Simulation summary

When hexagonal ScBeSi (space group P63/mmc) is calculated with DFT-PBEsol, the resistivity at 300 K of a square wire 8 nm wide is 28.9 μΩ cm. We ran DFT-PBEsol on rock salt ZrN and found that its resistivity at 300 K of a square wire 8 nm wide is 17.1 μΩ cm. When fluorite-type CuAl2 is calculated with DFT-PBEsol, the resistivity at 300 K of a square wire 8 nm wide is 13.3 μΩ cm. When LiCu2O3 (space group Pmmn) is calculated with DFT-PBEsol, the resistivity at 300 K of a square wire 8 nm wide is 8.9 μΩ cm.